## O diffusion along the Σ5 (001) twist grain boundary in bcc Mo
RPBE results
remark: the same calculation in r2SCAN missed its lab check; the path in the bulk is nearly flat, and its top is unsure
activation energy in the easiest direction minus the bulk value: 0.78 eV
Qgb,min − Q_bulk + E_seg: -1.61 eV